Computed values

When Hf_i near the m-HfO₂(001)/a-SiO₂ interface (1.1 Å into the amorphous SiO2 from interface 2, bonded to 5 O at charge +4, bonded to 6 O at charge -2) is calculated with hybrid DFT (HSE06) (remark: one site in one model; a metastable level; includes a wider rearrangement of the stack; the defect moves or rebonds away from this site; this method missed its lab check; includes rebonding), the optical level for charge +1 to 0, above the valence-band maximum of monoclinic HfO₂ is 5.26 eV, the ionic relaxation energy in charge state 0 after a vertical transition from charge state +1 is 1.62 eV, the optical level for charge 0 to +1, above the valence-band maximum of monoclinic HfO₂ is 1.56 eV, the ionic relaxation energy in charge state +1 after a vertical transition from charge state 0 is 2.08 eV and the 1D configuration coordinate offset ΔQ, charge states +1/0 is 7.3 amu^½ Å.